Simulation summary

[r2SCAN] MgCoZn2 (I4/mmm): formation energy = -0.02 eV per atom
[r2SCAN] NiRhIr6 (P4/mmm): formation energy = 0.03 eV per atom